Computed values

crystal; space group; theory; remark; enthalpy of mixing ΔH_mix with respect to pure Fm-3m iron and Fm-3m cobalt [meV atom⁻¹]
Fe7Co; Fm-3m; HSE06 hybrid DFT; doubtful: it includes the strain energy of another functional's geometry; -1294